Computed values

hexagonal CaPt$_3$In$_2$ [P6/mmm] was studied in r²SCAN, where its mean Ca Bader volume equals 14.9 Å3, its mean Pt Bader volume equals 24.1 Å3 and its mean In Bader volume equals 17.3 Å3.
Within r²SCAN, rhombohedral Pd$_6$Ag$_2$BAs [R-3] is found to have a mean Pd Bader volume of 16.8 Å3, a mean Ag Bader volume of 17.3 Å3, a mean B Bader volume of 6.0 Å3 and a mean As Bader volume of 15.1 Å3.
Within r²SCAN, Sc4Ag2GaAl [R-3m] is found to have a mean Sc Bader volume of 12.2 Å3, a mean Ag Bader volume of 26.9 Å3, a mean Ga Bader volume of 28.5 Å3 and a mean Al Bader volume of 26.1 Å3.
tetragonal SrAu$_2$In$_6$ [P4/mmm] was studied in r²SCAN, where its mean Sr Bader volume equals 20.4 Å3, its mean Au Bader volume equals 29.4 Å3 and its mean In Bader volume equals 24.8 Å3.
Within r²SCAN, orthorhombic SrMgGa$_2$Si [Imm2] is found to have a mean Sr Bader volume of 19.6 Å3, a mean Mg Bader volume of 7.0 Å3, a mean Ga Bader volume of 25.4 Å3 and a mean Si Bader volume of 30.3 Å3.
monoclinic La$_2$B$_5$ [C2/c] was studied in r²SCAN, where its mean La Bader volume equals 24.0 Å3 and its mean B Bader volume equals 10.5 Å3.
monoclinic Y$_6$SnP$_2$Te$_3$ [C2/m] was studied in r2SCAN+rVV10, where its mean Y Bader volume equals 16.4 Å3, its mean Sn Bader volume equals 39.7 Å3, its mean P Bader volume equals 32.7 Å3 and its mean Te Bader volume equals 40.3 Å3.
Within r²SCAN, hexagonal Pt$_2$HfGa [P6$_3$/mmc] is found to have a mean Pt Bader volume of 21.2 Å3, a mean Hf Bader volume of 13.0 Å3 and a mean Ga Bader volume of 12.6 Å3.